Simulation summary

[PET-OMat-S (machine-learned potential)] ordered NiGe0.5Si0.5(001) surface (P2_1/m, #11), d_slab = 5.8 Å: surface energy σ = 1.22 J/m²
[PET-OMat-S (machine-learned potential)] NiSi (nickel monosilicide) (Pmmn, #59), (010) slab, d_slab = 4.9 Å: surface energy σ = 1.66 J/m²
[PET-OMAD-S (machine-learned potential)] HfPtGe2(100) surface (Pmn2_1, #31), d_slab = 7.7 Å: surface energy σ = 1.45 J/m²
[r2SCAN] zinc-blende AlAs (F-43m), (110) surface, 4.1 Å film: surface energy σ = 0.69 J/m²
[r2SCAN] CuPt-ordered GaAs0.5Sb0.5(11-20) surface (R3m, #160), d_slab = 8.5 Å (remark: doubtful: it includes the strain energy of another functional's geometry): surface energy σ = 0.56 J/m²
[PBEsol] TiW7 (Cmmm), (010) surface, 4.5 Å film: surface energy σ = 3.31 J/m²
[PET-OMAD-S (machine-learned potential)] In2GaSb3(11-20) surface (P3m1, #156), d_slab = 9.0 Å: surface energy σ = 0.42 J/m²
[PBE] B27-titanium monoboride(001) surface, d_slab = 6.7 Å (remark: doubtful: it includes the strain energy of another functional's geometry): surface energy σ = 3.13 J/m²